DFT results

Calculations on Bi3O2S2Cl (space group I4mm, tetragonal) with r²SCAN+rVV10 yield a density ρ of 7.55 g/cm3, a decomposition energy ΔE_d (compound minus competing phases) of -1 meV/atom and an atomization energy per atom of 3.66 eV/atom.
With r²SCAN+U, we obtain for YBO3 (space group Cmcm) a ΔH_f of -3.40 eV/atom.
With HSE06, we obtain for RhSBr (space group Pmmn) a calculated min. direct gap of 0.77 eV.
Measurements on DyAlO3 (Pnma) find a density of 7.702 g/cm³ (perovskite, from unit-cell volume). Calculations on DyAlO3 perovskite with HSE06 yield a density ρ of 7.80 g/cm3 and a decomposition energy ΔE_d (compound minus competing phases) of 0 meV/atom.
Calculations on LiCaNi3Ga (space group P63mc) with PBE yield a density ρ of 5.46 g/cm3, a decomposition energy ΔE_d (compound minus competing phases) of 12 meV/atom, an atomization energy per atom of 3.68 eV/atom and a density of states at the Fermi level of 0.57 per eV per atom.
With r2SCAN, we obtain for BaNiAs2 (space group Pmma, orthorhombic) a net magnetic moment μ of 0.00 μB/atom.
Calculations on Pr4Co3O10 (space group I4/mmm, tetragonal) with r²SCAN+U (remark: 4f moments left out) yield a net magnetic moment μ of 0.29 μB/atom.
With PBE, we obtain for Re2O5 (space group C2/c, monoclinic) a compression modulus of 166 GPa.
Calculations on Lu4Y2O9 (space group C2/m) with r²SCAN+rVV10 yield a calculated volume deformation potential a_V of the bandgap of -0.31 eV, a dE_g/dP of 1.8 meV per GPa and a calculated hydrostatic deformation potential of the lowest direct gap (dE_g^dir/dlnV) of -0.33 eV.
Calculations on SrCdSn (space group P63mc, hexagonal) with r2SCAN yield a compression modulus of 41 GPa.
Calculations on NaPbF3 (space group R3c, rhombohedral) with r2SCAN yield a volume per atom of 15.8 Å3/atom.
Calculations on Mn2(BF4)F3 (space group C2, monoclinic) with r²SCAN+U+rVV10 yield a volume per atom of 12.4 Å3/atom.